First-principles data

Sc₃Ga₅O₁₂ [Ia-3d] by r²SCAN => shear modulus 86 GPa, Young's modulus 223 GPa
IrP₃O₉ [P-1] by r2SCAN+rVV10 => shear modulus 31 GPa, Young's modulus 67 GPa
MnCo₅Ga₆ [P4/mmm] by r²SCAN => shear modulus 78 GPa, Young's modulus 201 GPa
Hf₇SiO₁₆ [P1] by r²SCAN => shear modulus 73 GPa, Young's modulus 191 GPa